formula; symmetry; case; functional; remark; result
C_i near the SiO2/4H-SiC(11-20) interface; -; 0.7 Å from interface 2 on the a-SiO2 side, q = +2: 1 C + 1 O neighbours, q = -2: 1 O + 2 Si neighbours; HISS; "one site in one model; shallow levels aren't counted; includes a wider rearrangement of the stack"; "stable charge state q at E_F = E_V (4H-SiC) 2 e; stable charge state at the CBM of 4H-SiC -1 e"
α-Al2O3; R-3c; Zn–C defect pair (Zn(Al)–C(O)), charge 0, spin 1/2, about C1 symmetry, nucleus: Al with 6 O at 1.83 to 1.98 Å, 2.89 Å from the atom with the most spin; r2SCAN on HSE06 geometries; "this charge is never the stable one; the isotropic part lacks core polarization"; "a_iso(²⁷Al) 20.7 MHz; ²⁷Al dipolar hyperfine coupling b (A_∥ = a_iso + 2b) 1.70 MHz"
beta-Ga2O3; C2/m; Ca–Be defect pair (Ca(Ga)–Be(Ga)), charge 0, at a 6-fold site of Ga and a 4-fold site of Ga, C1 symmetry, local vibrational mode: the 2nd highest of 2, shared by the defect's O and Be; r2SCAN; its lab check passed, but had no case like this; "harmonic ¹⁶O → ¹⁸O isotope shift for the defect O atom -10.6 1/cm; harmonic mode shift Δν upon ¹⁸O labeling of one ¹⁶O site 1.51 Å away from the defect O -13.7 1/cm"
aqueous [Ti(NO3)(H2O)5]²⁺ ion; -; "pentagonal bipyramidal, doublet, ligand bound by 2 O; ligand, in any protonation state: nitrate"; B3LYP-D4/C-PCM with no outer waters; -; maximum harmonic vibrational wavenumber 3813 1/cm
AuAl2; Fm-3m; boron trapped by the gold vacancy, B neighboring 8 Al, incl. Au vacancy formation, μ_B from B2H6 with H2 as product, μ_Au from pure Au; RPBE on rescaled r2SCAN geometries; not checked against measurements; "solution energy without ZPE correction 2.22 eV; zero-point-corrected dissolution energy (zero-point term from r²SCAN) 1.85 eV"
gaseous SbCl3(NMe3); -; name: trichloro(trimethylamine)antimony; CCSD(T)//ωB97X-D3(BJ); not checked against measurements; "vertical IE 9.12 eV; adiabatic ionisation energy (cation relaxes to weakly associated fragments) 7.91 eV; electron affinity E(optimized neutral) − E(optimized anion) 1.45 eV; anion VDE 3.37 eV"
bare Ta(110); -; "C atom (bonded to O and Mo; one of 2 alike) of intact adsorbed Mo(CO)6, coverage 0.81 per nm²"; r2SCAN on r2SCAN+rVV10 geometries; -; "ground-state partial charge on C from Bader analysis 0.88 e; Bader charge of C with the core hole (hole charge included) 0.26 e; adsorbate Bader electron gain in the core-hole state (overstates charge transfer) 0.92"
amorphous ternary oxide containing gallium and zinc in a mole ratio of 2 to 1; -; "Zn atom (bonded to 3 O and 1 H; to 4 O without the defect; 1.67 Å from the defect) at interstitial H (charge -1; as H on metal; nearest metals Zn at 1.6 Å, Zn at 1.7 Å, Zn at 2.8 Å, Ga at 3.0 Å and Zn at 3.1 Å)"; r2SCAN; "such values missed their lab check; a learned potential made the glass; usually not the lowest form at this charge; the sign means little, as η is near 1"; "C_Q (e²qQ/h) of ⁶⁷Zn -19.2 MHz; quadrupolar asymmetry 0.94"
ZrN; Fm-3m; P migration by the interstitial mechanism, at rest P takes a site of N and pushes that atom out, at the highest saddle for diffusion in three dimensions, P next to 2 N and 2 Zr; r2SCAN; rough, from a coarse k-mesh; trace of the relaxation volume tensor 22.3 Å^3
an O vacancy with added H near the interface of amorphous SiO2 on amorphous InGaZnO4; -; 3.1 Å into the amorphous InGaZnO4 from interface 2; HISS; "one site in one model; the glass itself may hold the carrier; the passivant doesn't stay bonded at the defect; an unsure charge correction; its depth differs with its charge; the same calculation in HSE06 missed its lab check"; +3/+1 trap level above the valence band edge of amorphous InGaZnO4 2.71 eV
monoclinic ZrO2; -; F–Nb defect pair (F(i)–Nb(Zr)), charge -1, spin 1/2, about C1 symmetry, nucleus: Zr with 7 O at 2.06 to 2.24 Å, 3.42 Å from the atom with the most spin; r2SCAN on HSE06 geometries; "hardly checked against measurements for such a metal; the isotropic part lacks core polarization; in a test radical the isotropic part was over 25% off the all-electron value"; ⁹¹Zr dipolar hyperfine term T (A∥ = a_iso + 2T) 0.51 MHz
3C-SiC; -; P–C defect pair (P(Si)–C(Si)), 3C polytype, charge +1, Cs symmetry, local vibrational mode: the 2nd highest of 6, mostly of atoms other than the defect's C and P, in a phonon gap; RPBE at r2SCAN's lattice; its lab check passed, but had no case like this; ν_harm 719 1/cm
(100) germanium with a 2×1 dimer reconstruction and every dimer atom singly H-terminated; -; etch step (*Ge)2(*GeH)Ge• + COF2(g) → (*Ge)2(*GeH)GeF + COF(g) (the dangling bond taking F from COF2), cell area 1.28 nm²; RPBE//r2SCAN+rVV10; not checked against measurements; "reactant adsorption energy (negative if bound) 0.17 eV; reaction energy from separated reactants to separated products 0.46 eV; ΔE_rxn from isolated reactants to adsorbed products (before desorption) 0.59 eV; desorption energy of the gas-phase product -0.13 eV"
amorphous ternary oxide containing indium and zinc in a mole ratio of 5 to 1; -; "In atom (bonded to 5 O; 3.24 Å from the defect) at an O vacancy holding two H (charge +2; as one H on metal and a hydroxyl; the missing O was bonded to 2 In and 1 Zn; nearest metals Zn at 1.9 Å, In at 2.3 Å, In at 2.5 Å, Zn at 2.7 Å and In at 3.4 Å)"; HSE06 on r2SCAN geometries; "such values missed their lab check, which had only other elements; a learned potential made the glass"; indium-115 quadrupolar coupling C_Q -183 MHz
reaction Ni(Cp)* + O* → Ni(cyclo[CCHCHCHCH])* + OH* on Ni(111); -; -; harmonic transition-state theory on optB88-vdW//rev-vdW-DF2; "the same calculation in rev-vdW-DF2 missed its lab check on barriers; an adsorbate's ring lies on the surface, and has nearly left its metal"; log10 of the backward rate constant in site⁻¹ s⁻¹ at 300 °C and unit coverages 3.6
Hf on Si's site near the interface of pseudomorphic Si0.75Ge0.25 on Si(001); -; 2.1 Å into the Si0.75Ge0.25 from interface 1, site bonded to 4 Si; HSE06; "one site in one model; one charge is only metastable; includes a wider rearrangement of the stack"; "thermodynamic charge transition level ε(+2/0) referenced to the Si0.75Ge0.25 valence band maximum -0.28 eV; depth of the (+2/0) level below the Si0.75Ge0.25 conduction band minimum 1.19 eV; Fermi energy relative to the Si VBM at which charge states +2 and 0 are equally stable -0.02 eV; trap level depth E_c − E_t for the +2/0 transition, relative to E_c of silicon 1.14 eV"